First-principles data

| crystal | symmetry | system | theory | result |
|---|---|---|---|---|
| monoclinic Mo5Ag | P2/m, #10 | - | DFT-LDA | electronic density of states near the Fermi level (within about 0.2 eV) 0.618 states/eV per atom |
| Hf2WSi2 | P4/mbm | (101) surface, 13.0 Å film | r2SCAN+rVV10+SOC | electronic density of states near the Fermi level (within about 0.2 eV) 0.418 states/eV per atom |
| tetragonal Hf5CN4 | I4/mmm, #139 | (0 0 1) surface plane, 11.3-Å-thick slab | LDA (VWN) | electronic density of states near the Fermi level (within about 0.2 eV) 0.336 states/eV per atom |
| monoclinic TaSn2S2Se4 | C2/m, #12 | 2D sheet, 1-layer slab | HSE06+D3(BJ) | electronic density of states near the Fermi level (within about 0.2 eV) 0.100 states/eV per atom |
| orthorhombic CaLa2Zn | Immm, #71 | - | HSE03 | electronic density of states near the Fermi level (within about 0.2 eV) 0.770 states/eV per atom; mean magnitude of the group velocity on the Fermi surface 3.864 10⁵ m/s |
| manganese aluminum | - | (100)-oriented slab, about 8 Å thick, orientation given in the ordered crystal's axes, with tin in place of the outermost aluminum | optB86b-vdW+SOC | electronic density of states near the Fermi level (within about 0.2 eV) 0.686 states/eV per atom; maximum spin magnetic moment on a single atom 2.489 Bohr magnetons; maximum absolute site-resolved orbital moment m_orb 0.034 Bohr magnetons |
| V3Cu | Cmmm | (010) surface, 7.8 Å film | HSE06 hybrid DFT | electronic density of states near the Fermi level (within about 0.2 eV) 0.579 states/eV per atom |
| trigonal PdNi5 | P-3m1, #164 | (10-10) surface plane, 6.6-Å-thick slab | vdW-DF2 | electronic density of states near the Fermi level (within about 0.2 eV) 1.616 states/eV per atom; spin polarisation in the vicinity of the Fermi level -77.58 %; maximum spin magnetic moment on a single atom 0.829 Bohr magnetons |